Computed values

La3Ac (space group Pm-3m) by DFT-PBEsol => density of states within about 0.4 eV of the Fermi level 1.648 states/eV per atom, highest zone-centre vibration of the computed cell 100.5 cm⁻¹, energy of mixing from Ac and La in the Fm-3m structure 5.352 meV/atom
ZrTiPt2Si4 (space group Pm), neutral zirconium monovacancy, 32-atom cell, from the pure elements by MACE-MPA-0 (machine-learned potential) => defect formation energy 2.53 eV
PbSn4Se5 (space group I4/mmm) by DFT (LDA) (remark: doubtful: it includes the strain energy of another functional's geometry) => energy of formation -0.51 eV/atom
Cd2ZnSeTe2 (space group Imm2), (010) surface, 6.5 Å film by DFT (LDA) => mean distance to the nearest neighbour 2.588 Å, distance between the film's outermost nuclei 4.911 Å, shortest distance between two atoms 2.440 Å